Simulation summary

At the r²SCAN with independent particles and r²SCAN's gap level, trigonal As1 I1 Se1 [P3m1] (gap: own, wavelength: 589, thickness: 500) shows a high-frequency dielectric constant ε∞ in the independent-particle approximation of 14.18.
At the r2SCAN meta-GGA level, tetragonal As2 Ni2 Pr1 [I4/mmm] shows an enthalpy of formation of -0.88 eV per atom.
According to r2SCAN meta-GGA, tetragonal Cs1 Nb1 Te4 Zn1 [I-4] (remark: without LO-TO splitting) has a highest phonon wavenumber at q = 0 (without LO–TO splitting) of 269 cm⁻¹.
At the r2SCAN meta-GGA level, monoclinic As4 K5 [C2/m] shows an average interband ε2 from 800 to 2500 nm of 2.8, a mean absorption cross section per unit volume of a small sphere in water at wavelengths from 700 to 1350 nm of 3.4 μm² per μm³ and a mean absorption cross section per unit volume of a small sphere in water at wavelengths from 400 to 700 nm of 6.2 μm² per μm³.